## BaMnAgP in P4/nmm
r2SCAN results
nearest-neighbour Mn–P distance: 2.44 angstrom
first-neighbor distance r(Ag–Ag): 2.83 angstrom
nearest-neighbour Ba–P distance: 3.31 angstrom

## HfPd₈In₂ in C2/m
r2SCAN results
Hf 5d partial density of states at the Fermi level per eV per Hf atom: 0.64
Pd 4d partial density of states at the Fermi level per eV per Pd atom: 0.27
In 5s partial density of states at the Fermi level per eV per In atom: 0.11
In 5p partial density of states at the Fermi level per eV per In atom: 0.40

## BaZn₂Ga₃ in P6/mmm
r2SCAN results
Ba 5d partial density of states at the Fermi level per eV per Ba atom: 0.43
Zn 3d partial density of states at the Fermi level per eV per Zn atom: 0.012
Ga 4s partial density of states at the Fermi level per eV per Ga atom: 0.092
Ga 4p partial density of states at the Fermi level per eV per Ga atom: 0.36

## Ag₃ScF₇ in Cm
r2SCAN results
ρλ figure of merit along the worst transport axis: 310 ×10⁻¹⁶ Ω m²
transport spin polarisation: -100 %

## SrPd4Ga6 in P-6m2
r2SCAN results
Sr 4d partial density of states at the Fermi level per eV per Sr atom: 0.28
Pd 4d partial density of states at the Fermi level per eV per Pd atom: 0.20
Ga 4s partial density of states at the Fermi level per eV per Ga atom: 0.078
Ga 4p partial density of states at the Fermi level per eV per Ga atom: 0.26

## Cs₄V₂O₇ in C2/m
r2SCAN results
average Bader charge of Cs: 0.87 e
average Bader charge of V: 2.21 e
average Bader charge of O: -1.13 e

## BaRhNpS₃ in P2₁/m
r2SCAN results
on-site magnetic moment m_Rh: -0.31 Bohr magnetons
on-site magnetic moment m_Np: 3.47 Bohr magnetons

## Y₆MgNi₂ in Immm
r2SCAN results
ε″ (interband, 0.5 eV): 57
ε″ (interband, 0.75 eV): 49
ε″ (interband, 1 eV): 37
ε″ (interband, 1.25 eV): 31
ε″ (interband, 1.5 eV): 24
ε″ (interband, 2 eV): 16

## Na₃AlB₄O₉ in P2₁/m
r2SCAN results
ΔEf: -2.62 eV per atom

## Ba₂Zn₃AlGe₄ in P4̄m2
r2SCAN results
CIELAB lightness L*: 76
color coordinate a*: 1
CIELAB b*: -4
CIELAB chroma C*: 4

## Ag₂S₃ in Fdd2
r2SCAN+rVV10 results
CBM effective mass: 0.62 m_0

## Tb2O3 in P-3m1
r2SCAN results
ab-plane hole mass: 1.8 m_0
mh* (∥ c): 0.76 m_0

## Ag₂AuZn in P4/mmm
r2SCAN results
ε″ (interband, 0.5 eV): 30
ε″ (interband, 0.75 eV): 39
ε″ (interband, 1 eV): 19
ε″ (interband, 1.25 eV): 12
ε″ (interband, 1.5 eV): 6.0
ε″ (interband, 2 eV): 5.4

## YMgRhPd in F4̄3m
r2SCAN results
ΔEf: -0.74 eV per atom

## NiV₄S₈ in P1̄
HSE06 results
calculated band gap: 0.72 eV

## K₃InF₄ in Pmn2₁
r2SCAN shifted to the HSE06 gap results
static refractive index n(0): 1.62
high-frequency dielectric constant: 2.63
refractive index n (λ = 589 nm): 1.67
Δn(λ → ∞): 0.021
birefringence at 589 nm: 0.028
Abbe number: 19

## C₁₃H₁₅Cl₄NO₄ in P2₁
r2SCAN+rVV10 shifted to the HSE06 gap results
refractive index (589 nm, 37° from c): 1.68
refractive index at 589 nm for light polarized along b: 1.72
RI at 589 nm (vibration direction 34° from a): 1.83

## Ba₂Sr₂Y₂Cu₆O₁₃ in Fmm2
r2SCAN+U results
net magnetic moment μ: 0.00 μB/atom

## LaV₃O₉ in P2₁/m
r2SCAN results
band gap pressure coefficient: 4.6 meV/GPa
calculated slope of Eg versus the natural logarithm of volume: -0.28 eV
calculated dE_g^dir/d ln V: 0.29 eV
bulk modulus under hydrostatic loading: 61.0 GPa

## FeRu2(CO)6Cl6·3H2O in P-1
r2SCAN+U+rVV10 results
energy above the convex hull: 25 meV atom⁻¹
crystal density: 2.48 g/cm3

## VRh in P4/mmm
r2SCAN results
Bader volume averaged over V sites: 9.9 Å^3
Bader volume averaged over Rh sites: 16.9 Å^3

## Sr₄PSe₂Cl in I4/mmm
r2SCAN+rVV10 results
energy above the convex hull: 4 meV atom⁻¹
E_coh: 4.44 eV per atom
crystal density: 4.00 g/cm3

## Rb₂USi₄O₁₂ in P1̄
r2SCAN results
energy above the convex hull: 0.0 meV atom⁻¹
E_coh: 6.14 eV per atom
crystal density: 3.97 g/cm3
formation energy E_f calculated with spin–orbit coupling (SOC): -3.008 eV per atom

## Y₂IrGe₂ in P4/mbm
r2SCAN results
ΔEf: -0.97 eV per atom